According to PBEsol, orthorhombic TiMnFePt (Pmmm, no. 47) (-2.4% uniaxial strain along [001]) has a longest Fe–neighbour distance in the first coordination sphere of 2.742 Å and a mean lateral strain ε_lat of 0.902 %.

At the PBEsol level, orthorhombic UFeS3 (Cmcm, no. 63) shows a longest Fe–neighbour distance in the first coordination sphere of 2.293 Å.

At the HSE06 level, orthorhombic iron disilicide (-1% biaxial strain in the (010) plane) shows a longest Fe–neighbour distance in the first coordination sphere of 2.391 Å and an εzz (z normal to the (010) plane) of 0.537 %.

According to r²SCAN, orthorhombic MnFe3PtNi3 (Imm2, no. 44) (-0.5% biaxial strain in the (001) plane) has a longest Fe–neighbour distance in the first coordination sphere of 2.629 Å and an εzz (z normal to the (001) plane) of 0.570 %.

At the r²SCAN level, orthorhombic MnFe5Pd2 (Pmmm, no. 47) (+2% biaxial strain in the (001) plane) shows a longest Fe–neighbour distance in the first coordination sphere of 3.123 Å and an εzz (z normal to the (001) plane) of -2.873 %.

At the r²SCAN level, orthorhombic Fe2CoAl2Ga2 (Fmmm, no. 69) (-3% biaxial strain in the (001) plane) shows a longest Fe–neighbour distance in the first coordination sphere of 2.449 Å and an εzz (z normal to the (001) plane) of 1.730 %.

According to PBEsol, orthorhombic Fe3PtPd2Ni2 (Amm2, no. 38) (+1% biaxial strain in the (010) plane) has a longest Fe–neighbour distance in the first coordination sphere of 2.789 Å.

At the HSE06 level, monoclinic strontium iron niobate (Sr2FeNbO6) (C2/m, no. 12) (-1.2% uniaxial strain along [010]) (remark: not the ground state) shows a longest Fe–neighbour distance in the first coordination sphere of 2.027 Å and a mean lateral strain ε_lat of 0.296 %.

According to r²SCAN, Ti4Ru2Fe4Ir2Zn3Ga (Fmm2) (at 6 GPa) has a longest Fe–neighbour distance in the first coordination sphere of 2.621 Å and a volume change of -3.944 %.

According to PBEsol, monoclinic FeCo4Ni8 (C2/m, no. 12) (at 6 GPa) has a longest Fe–neighbour distance in the first coordination sphere of 2.441 Å and a volume change of -2.378 %.

At the r²SCAN level, FeCo2B (Pnma) (+2.4% biaxial strain in the (010) plane) shows a longest Fe–neighbour distance in the first coordination sphere of 2.199 Å and an εzz (z normal to the (010) plane) of -2.075 %.

At the r²SCAN level, orthorhombic Fe3Pd3Mn2 (Pmmm, no. 47) (-1.6% biaxial strain in the (001) plane) (remark: not the ground state) shows a longest Fe–neighbour distance in the first coordination sphere of 2.864 Å and an εzz (z normal to the (001) plane) of 1.807 %.

At the rVV10 level, C14H10Br4FeS9 (P-1) (at 2 GPa) shows a longest Fe–neighbour distance in the first coordination sphere of 2.353 Å and a volume change of -9.244 %.

At the PBEsol level, orthorhombic MnFe3Co2Ni2 (Amm2, no. 38) (at 5 GPa) (remark: doubtful) shows a longest Fe–neighbour distance in the first coordination sphere of 2.475 Å and a volume change of -2.409 %.

At the PBEsol level, Fe2Pd3Pt2Ni (Amm2) (-3% uniaxial strain along [010]) shows a longest Fe–neighbour distance in the first coordination sphere of 2.722 Å and a mean lateral strain ε_lat of 0.960 %.

According to r²SCAN, orthorhombic FeCoMn (Pnma, no. 62) (+2% uniaxial strain along [010]) has a longest Fe–neighbour distance in the first coordination sphere of 2.450 Å and a mean lateral strain ε_lat of -0.417 %.

At the PBEsol level, Fe5Co2Ni (Cmm2) (-2% uniaxial strain along [100]) shows a longest Fe–neighbour distance in the first coordination sphere of 2.431 Å and a mean lateral strain ε_lat of 0.868 %.

According to HSE06+D3, monoclinic C5FeO5 (C2/c, no. 15) (-1% biaxial strain in the (001) plane) has a longest Fe–neighbour distance in the first coordination sphere of 1.797 Å and an εzz (z normal to the (001) plane) of 1.032 %.

According to PBEsol, VFe2Pt2 (C2/m) (+1% uniaxial strain along [010]) (remark: doubtful) has a longest Fe–neighbour distance in the first coordination sphere of 2.703 Å and a mean lateral strain ε_lat of -0.400 %.

At the PBEsol level, monoclinic Fe2Pd3Ni3 (Pm, no. 6) (+1.5% biaxial strain in the (001) plane) shows a longest Fe–neighbour distance in the first coordination sphere of 2.723 Å and an εzz (z normal to the (001) plane) of -1.056 %.

At the r2SCAN+D3(BJ) level, monoclinic C4H16Cl4FeN2 (P2_1/c, no. 14) (at 0.5 GPa) shows a longest Fe–neighbour distance in the first coordination sphere of 2.315 Å and a volume change of -4.049 %.

At the r²SCAN level, orthorhombic Fe3Co (Immm, no. 71) (+4.5% biaxial strain in the (010) plane) shows a longest Fe–neighbour distance in the first coordination sphere of 2.620 Å and an εzz (z normal to the (010) plane) of -3.049 %.

At the r²SCAN level, Rh2O3(II)-type ferric oxide (-0.75% biaxial strain in the (100) plane) shows a longest Fe–neighbour distance in the first coordination sphere of 2.186 Å and an εzz (z normal to the (100) plane) of 0.848 %.

At the PBEsol level, orthorhombic Fe5Pt4Pd (Pmmm, no. 47) (at 4 GPa) shows a longest Fe–neighbour distance in the first coordination sphere of 2.683 Å and a volume change of -1.669 %.

At the PBEsol level, orthorhombic Fe2CoCuB4 (Imm2, no. 44) (-1.6% uniaxial strain along [100]) shows a longest Fe–neighbour distance in the first coordination sphere of 2.151 Å and a mean lateral strain ε_lat of 0.538 %.

At the HSE06 level, RuFeP4 (P2/m) (+1% biaxial strain in the (001) plane) shows a longest Fe–neighbour distance in the first coordination sphere of 2.265 Å and an εzz (z normal to the (001) plane) of -0.273 %.

At the PBEsol level, monoclinic Ti7Fe4Co2 (C2/m, no. 12) (at 12 GPa) shows a longest Fe–neighbour distance in the first coordination sphere of 2.875 Å and a volume change of -6.184 %.

At the PBEsol level, orthorhombic FePd2Se2 (Ibam, no. 72) shows a longest Fe–neighbour distance in the first coordination sphere of 2.800 Å.

According to PBEsol, orthorhombic FeCo4Cu3 (Pmmm, no. 47) (+1% biaxial strain in the (100) plane) has a longest Fe–neighbour distance in the first coordination sphere of 2.509 Å and an εzz (z normal to the (100) plane) of -1.360 %.

According to r²SCAN, orthorhombic Fe13Ga3 (Amm2, no. 38) has a longest Fe–neighbour distance in the first coordination sphere of 3.142 Å.

According to PBEsol, triclinic FeCo3Pd (P-1, no. 2) (+1.5% uniaxial strain along [010]) has a longest Fe–neighbour distance in the first coordination sphere of 2.671 Å and a mean lateral strain ε_lat of -0.468 %.

According to r²SCAN, orthorhombic Fe4Si3Ge3 (C222, no. 21) has a longest Fe–neighbour distance in the first coordination sphere of 2.929 Å.